Simulation summary

* antipolar Pbca-HfO₂ with 6.25% of the host cations replaced by indium and 1.56% of the oxygen sites left vacant to compensate, on a (001) polar-phase template at -2% epitaxial strain, in its own energetically favored orientation, one Hf₃₀In₂O₆₃ quasirandom configuration: r2SCAN+rVV10 effective coordination number of In 6.4, mean interatomic distance from In to its bonded neighbors 2.184 Å, effective coordination number of Hf 6.7, mean interatomic distance from Hf to its bonded neighbors 2.129 Å, effective coordination number of O 3.4, mean interatomic distance from O to its bonded neighbors 2.131 Å